DFT results

With r²SCAN, we obtain for a boron atom occupying a gallium lattice site next to a copper atom occupying a gallium lattice site (B(Ga)–Cu(Ga)) in zinc-blende GaAs (q = -2, point group Cs) an average distance between the defect B and its 4 neighbouring As atoms in a supercell of 64 lattice sites sampled at a single k-point of 2.178 angstrom and a net spin magnetic moment of 0 Bohr magnetons.